DFT results

When P$_4$Rh$_4$S$_3$Se (R3) is calculated with HSE03 (remark: doubtful: it includes the strain energy of another functional's geometry), the ΔE$_{mix}$ vs. P213 RhPSe and P213 RhPS is 11.33 meV/atom.